{"compound": "amorphous-phase InGaZnO4", "system": "O atom (bonded to 2 In and 1 Ga; 2.81 Å from the defect) at interstitial H (charge +1; as a hydroxyl; nearest metals Zn at 2.3 Å, Zn at 2.3 Å, Zn at 2.5 Å, In at 2.6 Å and Ga at 2.9 Å)", "method": "LAK on r2SCAN geometries", "remark": "such values missed their lab check; a learned potential made the glass", "quadrupole coupling C_Q of ¹⁷O [MHz]": 4.29}
{"compound": "clean α-Al2O3(0001) surface", "system": "ordered monolayer of the sulfonic acid C10H5F17O3S (R-SO3H → RSO3* + H*, R = 1H,1H,2H,2H-perfluorodecyl, H* on a surface anion)", "method": "r2SCAN+rVV10 on rev-vdW-DF2 geometries", "remark": "not checked against measurements; a small difference, which magnifies errors", "reaction energy per added molecule (on going from 2.56 to 3.41 per nm², negative if favourable) [eV]": -3.9}